First-principles data

Au2Rh6Zr (Immm, orthorhombic) by PET-MAD-S 1.6 (machine-learned potential) → shear modulus (VRH average) 83.31 GPa, Hill-averaged Young's modulus 219.8 GPa, Hill-averaged Poisson ratio 0.319, polycrystalline P-wave velocity 4.843 km/s, shear sound speed (polycrystalline) 2.495 km/s, θD from elastic constants 335.8 K